DFT results

DD-r²SCAN run on ordered Hf0.5Zr0.5O2 (space group No. 7), La(Hf)–Ti(Hf) center, an ordered alloy, in its lowest form at each charge (remark: the pair may not be bound; the supercell may bias an open shell's anisotropy; not checked against measurements) finished: formation energy shift per percent of tensile biaxial (001) strain, q = -2, at EF = EV = -242 meV/%, strain derivative of the defect formation energy under uniaxial tension along [100], charge state -2, Fermi level at the VBM = -33 meV/%
DFT-HSE06 run on α-quartz SiO2 (space group P3221), Al on Si's site next to Ga on Si's site, in its lowest form at each charge (remark: the supercell may bias an open shell's anisotropy; not checked against measurements) finished: formation energy shift per percent of tensile biaxial (001) strain, q = -1, at EF = EV = -79 meV/%, dE_f/dε for uniaxial stress ∥ [100] (ε > 0 in tension, q = -1, EF = E_VBM, min. over orientations) = -51 meV/%, upper limit over orientations of the formation energy vs. tensile strain slope, uniaxial stress along [100], charge -1, Fermi energy at the valence band edge = -31 meV/%
DFT-HSE06 run on corundum (Al2O3), In(Al) defect, in its lowest form at each charge (remark: the supercell may bias an open shell's anisotropy; not checked against measurements) finished: formation energy shift per percent of tensile biaxial (001) strain, q = +1, at EF = EV = -247 meV/%, dE_f/dε for uniaxial stress ∥ [100] (ε > 0 in tension, q = +1, EF = E_VBM, min. over orientations) = -99 meV/%, upper limit over orientations of the formation energy vs. tensile strain slope, uniaxial stress along [100], charge +1, Fermi energy at the valence band edge = -81 meV/%
DFT-HSE06 run on monoclinic ZrO2 (space group No. 14), Ca(Zr)–Nb(Zr) center, in its lowest form at each charge (remark: the supercell may bias an open shell's anisotropy; not checked against measurements) finished: formation energy shift per percent of tensile biaxial (001) strain, q = -2, at EF = EV = -190 meV/%, strain derivative of the defect formation energy under uniaxial tension along [100], charge state -2, Fermi level at the VBM = -106 meV/%
DFT-HSE06 run on rutile SnO2 (space group P42/mnm), Nb on Sn's site next to Zn on Sn's site, in its lowest form at each charge (remark: the supercell may bias an open shell's anisotropy; not checked against measurements) finished: formation energy sensitivity to equibiaxial tensile strain in the (001) plane for the defect with charge 0, ∂E_form/∂ε = -39 meV/%, formation energy change per unit tensile strain under [100] uniaxial stress, defect charge 0 = -8 meV/%
DD-r²SCAN run on monoclinic HfO2 (space group No. 14), Ba(Hf)–V(O) center, in its lowest form at each charge (remark: the supercell may bias an open shell's anisotropy; not checked against measurements) finished: formation energy shift per percent of tensile biaxial (001) strain, q = -1, at EF = EV = -275 meV/%, strain derivative of the defect formation energy under uniaxial tension along [100], charge state -1, Fermi level at the VBM = -79 meV/%
DFT-r2SCAN run on cubic In2O3, Mo(In)–F(i) center, in its lowest form at each charge (remark: the supercell may bias an open shell's anisotropy; not checked against measurements) finished: biaxial strain coefficient of the defect formation energy ((001) plane, tensile positive), lowest value over all orientations, charge state +1, Fermi energy at the valence-band edge = -38 meV/%, biaxial strain coefficient of the defect formation energy ((001) plane, tensile positive), highest value over all orientations, charge state +1, Fermi energy at the valence-band edge = -2 meV/%, dE_f/dε for uniaxial stress ∥ [110] (ε > 0 in tension, q = +1, EF = E_VBM, min. over orientations) = -44 meV/%, upper limit over orientations of the formation energy vs. tensile strain slope, uniaxial stress along [110], charge +1, Fermi energy at the valence band edge = 19 meV/%
DFT-r2SCAN run on HfSiO4 (space group No. 141), La(Hf)–N(O) center, in its lowest form at each charge (remark: the pair may not be bound; the supercell may bias an open shell's anisotropy; not checked against measurements) finished: formation energy shift per percent of tensile biaxial (001) strain, q = -1, at EF = EV = -399 meV/%, dE_f/dε for uniaxial stress ∥ [100] (ε > 0 in tension, q = -1, EF = E_VBM, min. over orientations) = -200 meV/%, upper limit over orientations of the formation energy vs. tensile strain slope, uniaxial stress along [100], charge -1, Fermi energy at the valence band edge = -178 meV/%
DFT-r2SCAN run on A-type La2O3, Y(La)–Y(La) center, in its lowest form at each charge (remark: the supercell may bias an open shell's anisotropy; not checked against measurements) finished: formation energy shift per percent of tensile biaxial (001) strain, q = -1, at EF = EV = 46 meV/%, dE_f/dε for uniaxial stress ∥ [100] (ε > 0 in tension, q = -1, EF = E_VBM, min. over orientations) = 4 meV/%, upper limit over orientations of the formation energy vs. tensile strain slope, uniaxial stress along [100], charge -1, Fermi energy at the valence band edge = 15 meV/%
DFT-HSE06 run on argutite (GeO2), Ga(Ge)–Ga(Ge) center, in its lowest form at each charge (remark: the supercell may bias an open shell's anisotropy; not checked against measurements) finished: formation energy shift per percent of tensile biaxial (001) strain, q = -1, at EF = EV = -110 meV/%, strain derivative of the defect formation energy under uniaxial tension along [100], charge state -1, Fermi level at the VBM = -30 meV/%
DFT-r2SCAN run on β-Ga2O3, Ca(Ga)–Cl(O) center, in its lowest form at each charge (remark: the supercell may bias an open shell's anisotropy; not checked against measurements) finished: formation energy shift per percent of tensile biaxial (001) strain, q = +2, at EF = EV = -333 meV/%, strain derivative of the defect formation energy under uniaxial tension along [100], charge state +2, Fermi level at the VBM = -63 meV/%
DFT-r2SCAN run on B1 MgO, Sc(Mg)–Ti(Mg) center, in its lowest form at each charge (remark: the supercell may bias an open shell's anisotropy; not checked against measurements) finished: lowest (most negative or least positive) strain derivative of the formation energy among defect orientations, (001) biaxial tension, q = 0 = -131 meV/%, largest (most positive or least negative) strain derivative of the formation energy among defect orientations, (001) biaxial tension, q = 0 = -105 meV/%, dE_f/dε for uniaxial stress ∥ [110] (ε > 0 in tension, q = 0, min. over orientations) = -86 meV/%, highest slope of formation energy vs. tensile strain among defect orientations, uniaxial stress along [110], charge 0 = -13 meV/%